Crystal  Symmetry  Case  Theory  Remark  Result
Zn and Si co-doped wurtzite AlN (8.33% and 8.33% of cation sites, respectively)  -  zero stress, one Al40Zn4Si4N48 special quasirandom structure (SQS), single-domain  HSE06  the same calculation in r2SCAN+rVV10 missed its lab check  d33 piezoelectric coefficient 5.0 pm/V; d31 piezoelectric coefficient -2.1 pm/V; d15 piezoelectric coefficient -2.7 pm/V; clamped-film piezoelectric coefficient d33,f along c 3.76 pm/V
Zn and Zr co-doped wurtzite GaN (12.5% and 12.5% of cation sites, respectively)  -  fully relaxed, one Ga36Zn6Zr6N48 SQS, lowest unconstrained polarization switching pathway found for 48 f.u.  HSE06 on r²SCAN+rVV10 geometries  not checked against measurements  ferroelectric switching barrier 83.3 meV per formula unit
elemental silicon-I  -  yttrium interstitial, charge +1, spin 1, about C3v symmetry, nucleus: Si with 4 Si at 2.31 to 2.35 Å, 4.87 Å from the atom with the most spin, mean of 3 alike  PBEsol on HSE06 geometries  the ground state is unsure  Voronoi spin population of the atom 0.010 electrons
amorphous Al2O3 with 7.2 OH/nm²  -  reaction [C6H5O]* + MoCl5 → Cl* + [C6H5O]MoCl4 at a full inhibitor layer of phenol (bound by phenol + OH* → C6H5O* + H2O; 3.6 per nm²), less one molecule per cell,, A = 1.11 nm² per cell  r²SCAN+rVV10  not checked against measurements; from a constrained structure, not a true saddle; one patch of a glass that a learned potential made; the products lie above the transition state; the slab has a lower form  E_TS − E(separated reactants) -0.27 eV
the aqueous cleavage of the Si-N bond of Si(NH2)3-NHSi(CH3)3 (a cluster model of SiCN) by F⁻  -  3 further explicit waters, etchant at 1 mol/L, associative path  ωB97M-V/C-PCM//B3LYP-D4  this method missed its lab check  Gibbs free energy of the reactant complex relative to the separated reactants at 25 °C 36.1 kJ mol⁻¹; ΔG of TS1 for Si-F bond formation at 25 °C with respect to the separate reactants 75.7 kJ mol⁻¹; relative free energy ΔG of the adduct IM1 at 25 °C (separated reactants taken as zero) 57.6 kJ mol⁻¹; G(TS2) − G(separated reactants) for H transfer at 25 °C 89.1 kJ mol⁻¹; relative free energy at 25 °C of the adduct formed as the second intermediate, with the sum of the isolated reactants set to zero 78.2 kJ mol⁻¹; Gibbs free energy change from the isolated reactants to transition state 3 (silicon–nitrogen bond scission) at 25 °C 96.6 kJ mol⁻¹
surface reaction HCOOH(ad) → CHOH(ad) + O(ad) on ethylbenzene-modified Ru(0001) (1.3 molecules nm⁻²)  -  1.59 nm² cell, PhEt: ethylbenzene  harmonic transition-state theory on rev-vdW-DF2  this method missed its lab check on clean surfaces' barriers; an adsorbed state may be short-lived  log10 k_b (s⁻¹ per site, unit coverages) at 300 °C 4.4
a-InGaZnO4 (cooling rate 270 K/ps)  -  Zn atom (bonded to 4 O at 1.91 to 2.12 Å), defect-free quenched configuration #1  r²SCAN  such values missed their lab check; a learned potential made the glass  ⁶⁷Zn C_Q -20.0 MHz; EFG tensor asymmetry 0.70
atomic O adsorbed on a free monolayer of MoSe2  -  θ = 0.66 nm⁻²  r²SCAN+rVV10  -  net Bader charge of the adsorbate -1.13 e; vacuum-level change caused by the adsorbate 0.00 eV; adsorbate spin magnetic moment from Hirshfeld partitioning (absolute value) 0.00 Bohr magnetons
aqueous oxidation of the Si-As bond of Si(OH)3-AsH2 (a cluster model of arsenic-doped silicon) by HO2⁻  -  3 extra explicit H2O, [etchant] = 1 M, multistep oxidation pathway  ωB97M-V/SMD//B3LYP-D4  this method missed its lab check  gas-phase electronic energy term in the Gibbs free energy barrier ΔG‡ at 25 °C 18.1 kJ mol⁻¹; ΔΔG‡_solv (continuum model, 25 °C) 15.1 kJ mol⁻¹; zero-point correction to the Gibbs free energy barrier at 25 °C 0.3 kJ mol⁻¹; thermal enthalpy contribution to ΔG‡ at 25 °C -3.4 kJ mol⁻¹; entropic barrier −TΔS‡ at 25 °C 10.5 kJ mol⁻¹
(-111)-oriented monoclinic HfO2 after surface hydroxylation (2.3 × 10¹⁴ terminal and 2.3 × 10¹⁴ bridging OH groups/cm²)  -  C atom (bonded to H, 2 C and Mg, and to Hf of the surface) of intact adsorbed MgCp2, θ = 0.76 nm⁻²  r²SCAN+rVV10  partly dissociated, with a bond stretched by over 18%  r(C-H) 1.08 angstrom; carbon–carbon bond length 1.43 angstrom; r(C-Mg) 2.41 angstrom; C–Hf(surf) bond length 2.74 angstrom; z coordinate relative to the highest non-hydrogen atom of the slab without adsorbate 0.9 angstrom
SiO2 (amorphous, dried, strained and exposed Si sites, 1.4 free OH/nm²)  -  band of the antisymmetric Si-O stretch of O bonded to two Si (one mode per cell) at the reacting site after the step O-H* + SiMe3(NMe2) → O-SiMe3* + HNMe2, in-plane cell area of 1.5 nm²  r²SCAN+rVV10  such values missed their lab check in r2SCAN+rVV10; one small patch, and a learned potential made the glass; the product may have lower forms  harmonic frequency 1140 cm-1; harmonic wavenumber with deuterium substituted for hydrogen 1141 cm-1
an extra La atom in phosphosilicate glass with one P to eight Si  -  charge +2, mean over cells' lowest sites  r²SCAN  this method missed its lab check; the glass is a bond-switching model; an electronic state is unsure  separation of the lanthanum atom from its closest neighbor 2.22 angstrom
dimerized Ge(100) slab (2×1 reconstruction, one terminal H per dimer atom)  -  band of the symmetric Hf-Cl stretch of Cl bonded to Hf (one mode per cell) at the reacting site after the step Ge-H* + HfCl4 → Ge-HfCl3* + HCl, in-plane cell area of 1.3 nm²  rev-vdW-DF2  the product may have lower forms  d_avg of the bonds involved in the stretching mode 2.313 angstrom
the reaction Ta(HN(CH3)2)(N(CH3)2)(NH2)* → Ta(N(CH3)2)(NH2)* + HN(CH3)2* on N-terminated ε-TaN(10-11)  -  -  optB88-vdW//rev-vdW-DF2  this method puts whole depositions too far uphill  reaction energy relative to isolated adsorbed species, without coadsorbate interactions -0.58 eV
Ca and Ti co-doped wurtzite AlN (8.33% and 8.33% of cation sites, respectively)  -  (0001) epitaxial film, +2% biaxial strain, alloy modeled by one Al40Ca4Ti4N48 SQS  LDA  the same calculation in r2SCAN+rVV10 missed its lab check  kt² 18.8 %
C at an interstitial position in the asymmetric Σ33 interface between (-2 -13 5)- and (-3 -3 2)-faced bcc Mo grains, 33.6° misorientation  -  rank 1 among 76 sites, lowest MLIP energy first, solute density 0.72 nm⁻²  LAK + Landauer transport  the same calculation in r2SCAN missed its lab check on pure metals' clean boundaries  ΔRA relative to the clean boundary 0.049 fΩ m²; RA product 0.936 fΩ m²; mean electron reflectivity seen from the (-2 -13 5) grain 52.6 %; mean electron reflectivity seen from the (-3 -3 2) grain 52.1 %; area-normalized Landauer conductance 0.5591 ×10¹⁵ S/m²
cleavage of the Te(CF3)–H bond in gas-phase TeH(CF3)  -  -  B2GP-PLYP-D3(BJ)//ωB97X-D3(BJ)  not checked against measurements  bond dissociation energy at 0 K 2.65 eV
β-trisilicon tetranitride  -  silicon vacancy defect, total spin moment of 2 μB in the 0 charge state and 1 μB in the -1 charge state  r²SCAN  from an extrapolated curve; such values missed their lab check  ΔE_rel at q = 0, initial geometry q = -1 0.55 eV; HR factor, q = 0, starting at the q = -1 geometry 7.3
gallium monoarsenide  F-43m  ordered alloy with Sb on 1 of 8 As sites, F-43m Ga8As7Sb cell, zero net charge, (111)[11-2] shear deformation with all other strains free to relax  r²SCAN  -  stored elastic energy under 42% shear deformation 276.2 meV atom⁻¹; stored elastic energy under 45.5% shear deformation 302.9 meV atom⁻¹
Σ3 (111)[1-10] symmetric tilt grain boundary in bcc W  -  pulled perpendicular to the grain boundary at fixed cross-section and 0 K, 30-site bicrystal cell, 4.5 Å across at minimum, grains 14 Å thick, energy cutoff of 520 eV  PBEsol  not checked against measurements; usually a few % past an instability  σ_ideal (peak normal tensile stress) 47.1 GPa
TiC  Fm-3m  slip by 1/2[1-10] on (110), under 2% compressive biaxial strain in the plane  r²SCAN  not checked against measurements  unstable stacking-fault energy, relaxed only along the normal 2614 mJ/m²; u_max/u_slip on the γ-line, with relaxation only perpendicular to the slip plane 0.5; theoretical shear strength from the maximum slope of the γ-surface slip path, with relaxation only perpendicular to the slip plane 29.35 GPa
dissociation of adsorbed CH3CH2CH2 into CH3CHCH2* and H* on Si-terminated Mo3Si(110)  -  -  RPBE//rev-vdW-DF2  -  energy barrier for the surface reaction from the adsorbed initial state 1.25 eV
amorphous In-Ga oxide (In:Ga = 1:1)  -  O atom (bonded to 2 In and 2 Ga; 2.81 Å from the defect) at an O vacancy holding two H (charge +2; as one H on metal and a hydroxyl; the missing O was bonded to 1 In and 2 Ga; nearest metals Ga at 1.6 Å, In at 2.1 Å, Ga at 2.7 Å, Ga at 3.0 Å and In at 3.2 Å)  LAK on r²SCAN geometries  such values missed their lab check; a learned potential made the glass  electric quadrupole coupling constant C_Q of the O-17 nucleus -3.18 MHz
the gas-phase reaction NbF4(OH) → NbF4 + OH  -  -  a collision-limit estimate on CCSD(T)//PBE0-D3(BJ)  not checked against measurements  log₁₀ of the upper-bound high-pressure-limit rate coefficient in s⁻¹ at 200 °C -28.2; log₁₀ of the upper-bound high-pressure-limit rate coefficient in s⁻¹ at 300 °C -20.1; log₁₀ of the upper-bound high-pressure-limit rate coefficient in s⁻¹ at 400 °C -14.5